Calculated properties

Q: What does DFT-PBEsol give for oxygen substituting for nitrogen (O_N) in Ti4N2AsSb [P-6m2] (site fraction 1/8)?
A: The mean density of states in a window of roughly ±0.4 eV centred on E_F is 0.521 states/eV per atom.